DFT results

| formula | symmetry | system | functional | calculated E_g (direct) [eV] |
|---|---|---|---|---|
| sodium gallium selenide NaGaSe2 | P-3m1, No. 164 | same cell size and shape as NaAlSe2 | LDA (VWN) | 1.121 |
| rubidium sodium tantalum oxide RbNaTa2O6 | Fm-3m, No. 225 | same cell size and shape as KNaTa2O6 | HSE06 | 3.586 |
| BeZnS2 | Pmc21 | - | LDA | 3.080 |
| Be2AsN3 | Cmc21, No. 36 | - | evGW0@r2SCAN | 5.806 |
| GaAlBP3 | P3m1, No. 156 | +1.5% biaxial strain in (0001), no Poisson relaxation | DSH | 1.750 |
| Al4S4TeSe | Imm2 | - | HSE06 | 3.675 |
| barium strontium bismuth sulfide BaSrBi2S5 | Cm, No. 8 | sheared by +3.6% between the [100] and [010] axes | DD-r2SCANH | 2.263 |
| GeSi2C3 | Cm, No. 8 | - | HSE06 | 2.713 |